crystal & system & theory & distance from the Sn atom to its nearest neighbour, Sb (charge -2) [Å] & displacement of the Sn atom from the lattice site (charge -2) [Å] \\
\hline
rhombohedral antimony tritelluride & Sn-for-Te substitution ($\mathrm{Sn_{Te}}$), on the 6c site with 3 Sb neighbours at a mean 3.00 Å & DD-RSH-CAM & 2.98 & 0.50 \\